Computed values

Q: What does r²SCAN give for CsAgSiAs2 [Cccm]?
A: The formation enthalpy is -0.4 eV/atom.

Task: estimate the r²SCAN result for KZn4As3 [Cmcm].
Answer: atomic volume 23 Å³/atom